DFT results

CoAg (P-6m2, No. 187), -3.6% uniaxial strain along [1-100] | DFT-PBEsol | net moment 0.86 μB per atom